We ran DFT (r2SCAN) on Mn₂RhIn (I4/mmm, #139) and found that its calculated band gap Eg is 0.00 eV.

We ran r2SCAN+U on CoGa₂F₉ (C2/m, #12) and found that its calculated band gap Eg is 2.32 eV.

We ran hybrid DFT (HSE06) on double perovskite Sr₂AlTaO₆ (Fm3̄m, #225) and found that its calculated band gap Eg is 5.22 eV.

When LiRhIrAs (P4/nmm, #129) is calculated with DFT (r2SCAN), the calculated band gap Eg is 0.00 eV.

We ran r2SCANh on Li₃B₁₃N₁₄ (P1, #1) and found that its calculated band gap Eg is 4.10 eV.

When Ti₂W₃Ru₃ (P4/mmm, #123) is calculated with DFT (r2SCAN), the calculated band gap Eg is 0.00 eV.

We ran r2SCAN+rVV10 on rock-salt TaC (Fm3̄m, #225) and found that its calculated band gap Eg is 0.00 eV.

When KLiS₂O₇ (C2, #5) is calculated with hybrid DFT (HSE06), the calculated band gap Eg is 7.34 eV.

We ran DD-r2SCANH with spin-orbit coupling on monoclinic double perovskite Sr₂InNbO₆ and found that its calculated band gap Eg is 6.30 eV.

We ran r2SCAN+rVV10 on AgCuS₂ (I4̄2d, #122) and found that its calculated band gap Eg is 0.00 eV.

We ran hybrid DFT (HSE06) on KLaO₂ (P6₃/mmc, #194) and found that its calculated band gap Eg is 5.23 eV.

When TiTa₂WN₄ (P6̄m2, #187) is calculated with DFT (r2SCAN), the calculated band gap Eg is 0.00 eV.

When SnVO(PO₄) (P1̄, #2) is calculated with r2SCAN+U, the calculated band gap Eg is 1.12 eV.

We ran DFT (r2SCAN) on Cs2CuAuO2 (Fmmm) and found that its calculated band gap Eg is 1.42 eV.

We ran r2SCANh on MgTiO₂ (Cm, #8) and found that its calculated band gap Eg is 0.55 eV.

We ran DFT (r2SCAN) on SrZnGeH2 (P3m1) and found that its calculated band gap Eg is 0.09 eV.

When Cs₂LuInCl₆ (I4/m, #87) is calculated with r2SCAN+rVV10, the calculated band gap Eg is 3.79 eV.

When Ba₂(ClO₄)Cl₃ (Pmn2₁, #31) is calculated with hybrid DFT (HSE06), the calculated band gap Eg is 6.91 eV.

We ran hybrid DFT (HSE06) on LiSr₃BeAs₃ (P2₁/m, #11) and found that its calculated band gap Eg is 1.43 eV.

We ran r2SCANh on BaBiO₂F (P4/nmm, #129) and found that its calculated band gap Eg is 1.81 eV.

We ran DFT (r2SCAN) on LiSrGaAs2 (Cmme) and found that its calculated band gap Eg is 0.55 eV.

We ran DFT (PBEsol) on Sc₆FeZn₂ (I4/mmm, #139) and found that its calculated band gap Eg is 0.00 eV.

When UZrO5 (C2/c) is calculated with r2SCAN+rVV10, the calculated band gap Eg is 2.33 eV.

When Li5Mn3F12 (P1) is calculated with r2SCAN+U, the calculated band gap Eg is 0.99 eV.